formula; system; functional; remark; energy of the heaped or upright form less the flat-lying form [eV]
clean Ti-terminated TiN(111) surface with an adsorbed Ru_6 cluster; no reaction with the surface; PBEsol; "the same calculation in r2SCAN+rVV10 missed its lab check; a much lower form may have been missed; a larger cell may hold a lower, longer shape; the slab's magnetism may be an artefact; the heaped form may be barely stable, or a saddle"; 5.09